Crystal & System & Method & Remark & Shift in O 1s core ionisation energy relative to oxygen attached to 2 H in H2O gas [eV] \\
\hline
amorphous HfO2 with a surface fluorine density of 6.7 nm⁻² & O atom (bonded to O and 2 Hf of the surface) of adsorbed atomic O, coverage 0.84 per nm² & HSE06 ΔSCF on r²SCAN+rVV10 geometries & not checked against measurements; one small patch, and a learned potential made the glass; the surface is metastable, as it has a lower form; a bond of the surface opens; less sure, as electrons probably drifted into a level that the hole pulls down & -2.10 \\